Computed values

Formula  Symmetry  Case  Functional  Density of states within about 0.4 eV of the Fermi level [states/eV per atom]
CoNiGa2  P4/mmm  1 + 1 superlattice  HSE06  0.219